formula  method  remark  ΔE_f [CH₄(g)/H₂(g) reference] [eV]
CH3CH2CH adsorbed on Al-terminated Al3Ti(110)  optB88-vdW//rev-vdW-DF2  the same calculation in rev-vdW-DF2 missed its lab check  2.03